Simulation summary

SiO2-covered Si(111), Si atom (bonded to 4 O at 1.60 to 1.63 Å; 5.8 Å into the amorphous SiO2 from the interface) in a stack
functional: PBEsol ΔSCF on HSE06 geometries
remark: atoms' shifts narrowly missed their lab check; one small model of the interface; the frozen core made Si's shifts 12% too large in test molecules; includes this model's interface dipole
ΔE_B(Si 2p) referenced to the average line position inside the silicon: 3.63 eV
initial-state contribution to the Si 2p core-level shift relative to the mean line inside the Si: 1.26 eV
final-state contribution to the Si 2p core-level shift relative to the mean line inside the silicon: 2.37 eV